[LAK on r²SCAN geometries] amorphous InGaZnO4 with a low mass density of 4.75 g cm⁻³, O atom (neighbours Ga at 1.92 Å (which has 5 O), In at 2.08 Å (4 O), In at 2.10 Å (4 O); 2.61 Å from the defect) at interstitial H (charge -1; as H on metal; nearest metals Zn at 1.6 Å, In at 2.1 Å, Zn at 2.1 Å, Ga at 3.0 Å and In at 3.2 Å) (remark: such values missed their lab check; a learned potential made the glass; usually not the lowest form at this charge): ¹⁷O QCC (C_Q) = 4.80 MHz, asymmetry parameter η of the electric field gradient tensor = 0.10